With one-shot HSE06 on r2SCAN+rVV10 orbitals and geometries, we obtain for an unsupported (100) nanosheet comprising 6 cationic layers of orthorhombic Pca21-HfO2 (polar c axis, coverage of 2 NH3 per 25 Å² on each face) (remark: not checked against measurements; the bare film is only metastable; it may have no barrier to the lower form; only metastable) a ΔE per adsorbed NH3 with respect to the clean film (negative when adsorption is favored) of -0.726 eV. With r2SCAN ΔSCF on r2SCAN+rVV10 geometries, we obtain for an O atom (in CrHO3; bonded to Cr; one of 2 alike) of the adsorbed product of the step O-CrO2Cl* + H2O → O-CrO2(OH)* + HCl (earlier: CrO2Cl2 binds at O-H and loses Cl as HCl) on α-cristobalite SiO2(101) with 4.9 single silanols per nm² (coverage 0.61 per nm²) (remark: not checked against measurements; the product may have lower forms; less sure, as electrons probably drifted into a level that the hole pulls down) an O 1s core-level shift (CLS) from the line of O bound to Cr in gas-phase CrO2Cl2 of -1.56 eV and a final-state relaxation contribution to the O 1s chemical shift from oxygen bonded to chromium in the free CrO2Cl2 molecule of -0.66 eV.